{"compound": "Bi2Sb2S3TeSe2", "space_group": "Cm, No. 8", "method": "DFT-LDA", "mixing enthalpy with respect to Cm Bi2Sb2S3Te3 and Cm Bi2Sb2S3Se3 [meV/atom]": 5.786}